Calculated properties

At the PBE0-D3(BJ)//ωB97X-D3(BJ) level, the gas-phase dissociative ionization e⁻ + InH2(OH) → InH(OH)⁺ + H + 2 e⁻ (remark: not checked against measurements) shows a reaction threshold energy from thermochemistry at 0 K of 9.92 eV.
At the PBE0-D3(BJ)//ωB97X-D3(BJ) level, the gas-phase dissociative electron attachment e⁻ + HfCp(OMe) → HfCp + OCH3⁻ (remark: not checked against measurements) shows a reaction threshold energy from thermochemistry at 0 K of 3.73 eV.
At the r2SCAN-D4//ωB97X-D3(BJ) level, the gas-phase dissociative electron attachment e⁻ + ZrCl(OMe)2 → ZrCl(OMe) + OCH3⁻ (remark: not checked against measurements; a ground state's spin is unsure) shows a reaction threshold energy from thermochemistry at 0 K of 3.64 eV.
At the B2GP-PLYP-D3(BJ)//ωB97X-D3(BJ) level, dissociative electron capture by gaseous TeO2Br2 to give TeOBr2⁻ and atomic oxygen (remark: not checked against measurements) shows a reaction threshold energy from thermochemistry at 0 K of -0.80 eV.